crystal	symmetry	system	method	remark	result
hydroxylated (-111) surface of monoclinic ZrO2, with 4.5 bridging OH groups per nm²	-	inhibitor layer of acetic acid (bound by AcOH + OH* → C2H3O2* + H2O), 1.33 nm² surface unit cell	r²SCAN+rVV10	this method missed its lab check on layers' densities and losses	coverage at saturation, defined by site exhaustion or by further molecules gaining over 1.0 eV less than the first 4.5 molecules per nm²
InP	-	indium interstitial, charge +2, spin 1/2, about Td symmetry, nucleus: In with 4 P at 2.62 Å and 6 In at 3.14 Å, part of the defect and with the most spin	DD-PBE0 on HSE06 geometries	-	net spin within the atom's Voronoi cell 0.221 electrons
CH3CH2CH3 adsorbed on the Co/Si-terminated CoSi(100) surface	-	-	r²SCAN+rVV10//rev-vdW-DF2	the same calculation in rev-vdW-DF2 missed its lab check on binding energies; the slab's lower magnetic state isn't used	harmonic-oscillator adsorption free energy at 10 Pa, 200 °C 0.53 eV; harmonic-oscillator adsorption free energy at 10 Pa, 300 °C 0.75 eV; harmonic-oscillator adsorption free energy at 10 Pa, 400 °C 0.96 eV
titanium-doped tetragonal-phase ZrO2 (P42/nmc), doping level 6.25% of cation sites	-	epitaxially strained to the (111) plane of the polar phase at +1% biaxial strain, in its own lowest-energy orientation, single Zr30Ti2O64 SQS	DFT-LDA	not checked against measurements	mean electronic dielectric constant 5.64
α-cristobalite SiO2(101) with a single-silanol density of 4.9 nm⁻²	-	reaction O-H* + GeCl4 → O-GeCl3* + HCl (first ligand exchange), 1.63 nm² surface cell	r²SCAN+rVV10	this method missed its lab check on barriers; a higher saddle may lie on the way	transition-state energy above the adsorbed reactants 0.80 eV; relative energy of the TS (separated reactants = 0) 0.35 eV; reverse barrier from the adsorbed products 0.74 eV; overall barrier for reaction and desorption, taken as the largest uphill energy difference from any earlier to any later state 0.80 eV
bare amorphous Al2O3	-	reaction MoF6 → MoF5* + F*, 1.11 nm² cell, gas at 10 Pa	transition-state theory on HSE06-D3(BJ)//r²SCAN+rVV10	r2SCAN+rVV10 missed its lab check on sticking probabilities; a higher saddle may lie on the way; one patch of a glass that a learned potential made; the adsorbed molecule has a nearly broken bond; the product can fall back, so it assumes a further step that takes 1 s	log10(r_net / s⁻¹) per site at 150 °C, competing reactions neglected 2.4; log10(r_net / s⁻¹) per site at 250 °C, competing reactions neglected 2.2; log10(r_net / s⁻¹) per site at 350 °C, competing reactions neglected 2.1; log10(r_net / s⁻¹) per site at 450 °C, competing reactions neglected 2.1
PO(ads) on Ir(211)	-	-	rev-vdW-DF2	this method missed its lab check	ΔE_form with H2O, PH3 and H2 gases as the energy reference -2.56 eV
a-InGaZnO4	-	O atom (bonded to 1 In, 1 Ga and 2 Zn; 3.00 Å from the defect) at an O vacancy (charge 0; the missing O was bonded to 1 In, 2 Ga and 1 Zn; nearest metals In at 1.6 Å, Zn at 2.0 Å, Ga at 2.3 Å, Ga at 2.5 Å and Ga at 2.8 Å)	r2SCAN meta-GGA	such values missed their lab check; a learned potential made the glass	oxygen-17 quadrupolar coupling C_Q 2.60 MHz; quadrupolar asymmetry 0.41
fluorine-doped R3m InGaZnO4 with a dopant concentration of 1.4×10²¹ cm⁻³ (2.78% of the oxygen sites)	-	crystal with Ga and Zn in separate layers, periodic array of neutral dopants, site beside 1 Ga and 3 Zn, at the undoped r2SCAN lattice, lowest competing form, moved to the site beside 1 Ga and 3 In, site symmetry m	r2SCAN meta-GGA	not checked against measurements	energy relative to the preferred form with site symmetry m 0.15 eV; avg. NN bond length at the F atom 2.265 angstrom; minimum nearest-neighbour distance of F 2.171 angstrom; largest first-shell F–neighbor separation 2.307 angstrom; shift of F away from its nominal lattice site 0.01 angstrom
amorphous GaZnO_x (Ga/Zn = 1/5)	-	Zn atom (bonded to 4 O; 2.61 Å from the defect) at an O vacancy holding one H (charge -1; as H on metal; the missing O was bonded to 2 Ga and 1 Zn; nearest metals Ga at 1.7 Å, Zn at 1.8 Å, Ga at 2.5 Å, Zn at 3.1 Å and Zn at 3.3 Å)	LAK on r²SCAN geometries	such values missed their lab check; a learned potential made the glass; metals trap two of the electrons, and in HSE06 such forms are almost never as stable as charge +1	⁶⁷Zn C_Q 25.2 MHz
gas-phase reaction ScCp2Cl → ScCp2 + Cl	-	-	a collision-limit estimate on ωB97M(2)//PBE0-D3(BJ)	not checked against measurements	upper-bound log10 k(p→∞) at 200 °C, with k in s⁻¹ -37.5; upper-bound log10 k(p→∞) at 300 °C, with k in s⁻¹ -28.0; upper-bound log10 k(p→∞) at 400 °C, with k in s⁻¹ -21.4
Al4Ca	I4/mmm	Al vacancy	RPBE	the same calculation in r2SCAN missed its lab check on diffusion in compounds	defect formation energy (effective), E_f^eff, for the on-stoichiometry crystal at 300 °C 0.60 eV
non-crystalline In–Ga–Zn oxide with [In]:[Ga]:[Zn] = 5:1:6	-	O atom (bonded to 2 In and 2 Zn; 2.95 Å from the defect) at an O vacancy (charge 0; the missing O was bonded to 2 In, 1 Ga and 1 Zn; nearest metals Ga at 1.6 Å, In at 1.8 Å, Zn at 2.3 Å, In at 2.7 Å and In at 3.5 Å)	r2SCAN meta-GGA	such values missed their lab check; a learned potential made the glass	oxygen-17 quadrupolar coupling C_Q 2.76 MHz; quadrupolar asymmetry 0.59
gas-phase dissociative electron attachment e⁻ + MoCpMe → MoCp⁻ + CH3	-	-	CCSD(T)//ωB97X-D3(BJ)	not checked against measurements; some of this molecule's thresholds have a large triples correction	thermochemical threshold Eth(0 K) 2.03 eV
gaseous SiPhCl2⁻	-	singlet, anion of: dichloro(phenyl)silicon	ωB97X-D3(BJ)	-	Hirshfeld partial charge on silicon -0.03 e; Hirshfeld charge on the phenyl ligand -0.36 e; partial charge per Cl atom (Hirshfeld) -0.30 e
Cu (111), bare	-	reaction [C4H9O3P]H* + RuO4 → [C4H9O3P]RuO3(OH)* at a full inhibitor layer of butylphosphonic acid (bound by BuPO3H2 → PC4H10O3* + ½ H2; 5.4 per nm²), less one molecule per cell,, 1.48 nm² surface unit cell	rev-vdW-DF2//r²SCAN+rVV10	not checked against measurements; the reference layer relaxed to a lower form	E(adsorbed products) − E(separated reactants) -1.02 eV
shorted FeCAP made of (001)-oriented Pca21 Hf0.5Zr0.5O2 and W(110) electrodes	-	8 cation planes thick, ordered alloy, bcc W strained to fit the film, abrupt single-domain model, polarization counted from cubic fluorite, with 1/2 O added for each outermost cation at its top interface, at the bottom electrode	LDA on r²SCAN+rVV10 geometries	the same calculation in r2SCAN+rVV10 missed its lab check; includes any change in the interface's bonding	change in electron Schottky barrier height on polarization reversal (P away from minus toward the electrode) -0.30 eV
wurtzite AlN with Lu on 41.7% of the cation sites	-	stress-free, one quasi-random Al28Lu20N48 cell	r²SCAN+rVV10	this method missed its lab check	squared thickness-mode coupling factor k_t² 19.5 %
amorphous HfO2 with 6.7 OH per nm²	-	reaction C2H3O2* + H2 → AcOH + H* at a full inhibitor layer of acetic acid (bound by AcOH + OH* → C2H3O2* + H2O; 6.7 per nm²), 1.19 nm² cell	ωB97M-V//r²SCAN+rVV10	r2SCAN+rVV10 missed its lab check on layers' densities and losses; one patch of a glass that a learned potential made	E(adsorbed products) − E(separated reactants) 1.90 eV; overall reaction energy, separated reactants to separated products 2.61 eV; desorption energy E_des of the gas-phase product 0.71 eV
[SnCl2(H2O)2](aq)	-	seesaw-shaped, spin multiplicity 1	B3LYP-D4/C-PCM with no outer waters	-	O–H distance for the bond involving the most positive hydrogen atom 0.972 angstrom; E_ZPE 127.7 kJ mol⁻¹; coordination number of the Sn center 4
bare (110)-oriented molybdenum surface	-	surface Mo atom (bonded to H and 10 Mo, and to Si of the adsorbate; level with the adsorbate-free surface's top heavy atom; one of 2 alike) beside the adsorbed product of the step SiH2Cl2 → SiH2Cl* + Cl*, 0.89 nm⁻² coverage	PBEsol ΔSCF on r²SCAN+rVV10 geometries	its lab check passed, but had no case like this; the product may have lower forms	binding energy Eb of the molybdenum 3d5/2 level with respect to the Fermi energy after calibration to one experimental line 227.67 eV; ΔBE(Mo 3d5/2) vs. the substrate peak -0.23 eV
CaHg2	P6/mmm	-	PBEsol + Boltzmann transport with electron-phonon scattering	the same calculation in r2SCAN missed its lab check on Hall coefficients for a constant mean free path	ordinary low-field Hall coefficient RH for B ∥ a at 295 K (negative for electrons) 0.874 ×10⁻¹⁰ m³/C; normal Hall coefficient at 295 K in a weak magnetic field parallel to c (negative for n-type conduction) 6.61 ×10⁻¹⁰ m³/C; low-field ordinary Hall constant at 295 K, averaged over field directions (positive if hole-like) 2.79 ×10⁻¹⁰ m³/C; phonon-limited Hall mobility at 295 K from direction-averaged transport coefficients 11 cm² V⁻¹ s⁻¹
gaseous AlC6H16NO, the monomer of Al2(C4H10NO)2(Me)4 (C4H10NO has SMILES CNCCC[O-])	-	from the crystal with space group P21/c, 2 formula units per primitive cell	rev-vdW-DF2	-	total dipole moment μ_tot 5.24 D; lowest harmonic frequency 63 1/cm
cleavage of CH2C(CH2)NC(CH3)NCCH2* into CH3C(N)NC(CH2)CH2* and CH2C* on δ-Ni2Si(100) terminated by Ni (axis convention b < a < c)	-	-	optB88-vdW//rev-vdW-DF2	the same calculation in rev-vdW-DF2 missed its lab check	activation energy (Ea) relative to the adsorbed reactant state 1.35 eV